Computed values

PBE+D3(BJ) gives hexagonal MgSiN2 [P-6m2] a volume per atom of 13 Å³ per atom.
rev-vdW-DF2 gives Janus SnSSe a Hill shear modulus of 19.64 GPa, a polycrystalline Young's modulus (Hill) of 49.20 GPa, an elastic constant C11 of 108.0 GPa, an elastic constant C12 of 30.01 GPa and an elastic constant C13 of 14.97 GPa.
MACE-MPA-0 (machine-learned potential) predicts that hexagonal Fe2SnPb [P-6m2] has a formation energy from the elements of 0.2 eV per atom.
GLLB-SC predicts that trigonal CdZnTe2 [P3m1] (ε = +1.6% along [1-100], all other strain components zero) has a harmonic average of the effective mass of holes over crystal directions of 0.238 mₑ.